Si-doped Zn$_2$SnO$_4$ (P$_{4122}$) with 3.12% of the Zn sites substituted (7.7×10²⁰ cm⁻³), neutral impurity under periodic boundary conditions, site surrounded by 4 O, site-symmetry group 2, cell held at the undoped r2SCAN lattice, without spin-orbit coupling
functional: TASK on r²SCAN geometries
remark: not checked against measurements; another form is close in energy, and other methods may prefer it
ratio of free-electron concentration to dopant concentration: 2

HfO2 (Pca21), Si on Hf's site next to interstitial H, charge 0, spin 1/2, about C1 symmetry, nucleus: O with 1 H at 1.00 Å and 3 Hf at 2.16 to 2.26 Å, 2.8 Å from the atom with the most spin
functional: HSE06
remark: this charge is never the stable one; the electron may be partly the host's own
p-orbital spin population in the atom's PAW sphere: 0.074 electrons

HfC (Fm-3m), dissolved Zn, rich limits set by the pure elements or spontaneous vacancies, ignoring other compounds
functional: RPBE on r²SCAN geometries
remark: not checked against measurements
equilibrium E$_a$ for interstitial diffusion from the ground-state site, Hf-rich: 5.39 eV
equilibrium E$_a$ for interstitial diffusion from the ground-state site, C-rich: 4.27 eV

reaction Hf(N(CH3)2)3(Cp)* → Hf(cyclo[CCHCHCHCH])(N(CH3)2)3* + H* on Si-terminated HfSi(210) (axes b < c < a)
functional: rev-vdW-DF2
remark: this method puts whole depositions too far uphill; an adsorbate's ring lies on the surface, and has nearly left its metal
reaction energy with each species adsorbed separately: -1.24 eV

Si$_{0.5}$Ge$_{0.5}$ biaxially strained to match the underlying Si(001) substrate, Ge atom (bonded to 2 Si at 2.39 to 2.62 Å and 2 Ge at 2.45 to 2.51 Å; 3.5 Å from the defect's centre; 2.4 Å into the Si0.5Ge0.5 from the interface) at a Ge vacancy (charge -2; 4.9 Å into the Si0.5Ge0.5 from the interface) in a stack
functional: r²SCAN ΔSCF on HSE06 geometries
remark: atoms' shifts narrowly missed their lab check; one small model of the interface
Ge 2p chemical shift relative to the same atom in the absence of the defect: -0.81 eV

monoclinic As$_2$Se$_3$ (C2/m, monoclinic), Ag-on-As substitution, 4i lattice site, nearest-neighbour shell of 6 Se atoms, mean separation 2.68 Å
functional: DD-RSH-CAM
remark: a charge may not be stable; a further charge may be stable; this method missed its lab check
lowest stable defect charge state: -4 e

(101) surface of α-cristobalite SiO$_2$ with 4.9 NH$_2$ groups per nm², band of the symmetric N-H stretch of weakly hydrogen-bonded NH2 bonded to Hf and Si (one mode per cell) at the reacting site after the step N-H* + HfCl4 → N-HfCl3* + HCl, A$_{cell}$ = 1.6 nm²
functional: r²SCAN+rVV10
remark: such values missed their lab check in r2SCAN+rVV10; one of several forms of this termination; the product may have lower forms
harm. freq.: 3372 1/cm
harmonic wavenumber after deuteration (H → D): 2446 1/cm

reaction of SiBr$_2$(OCH$_3$)$_2$ with CH$_3$OH to form SiBr(OCH$_3$)$_3$ and HBr in the gas phase
functional: transition-state theory with Eckart tunneling on r²SCAN-D4//ωB97X-D3(BJ)
remark: the same calculation in ωB97M-V missed its lab check on rates
log10 rate constant (cm3 molecule-1 s-1, 100 °C, high-P limit): -21.0
log10 rate constant (cm3 molecule-1 s-1, 200 °C, high-P limit): -19.8
log10 rate constant (cm3 molecule-1 s-1, 300 °C, high-P limit): -18.9
log10 rate constant (cm3 molecule-1 s-1, 400 °C, high-P limit): -18.3